Ga4As2BrCl in Pm
functional: GGA-PBEsol
directionally averaged hole effective mass (harmonic mean): 0.643 mₑ
Voigt–Reuss–Hill shear modulus: 9.72 GPa
VRH Young's modulus: 26.10 GPa
Γ-point frequency of the computational cell's topmost phonon branch: 288.8 cm-1
alloy formation enthalpy from the Pmn21 parent compounds Ga2AsCl and Ga2AsBr: 2.017 meV per atom
ν_VRH: 0.343

La2Sc8AlInN12 in C2/m
functional: r²SCAN
directionally averaged hole effective mass (harmonic mean): 0.514 mₑ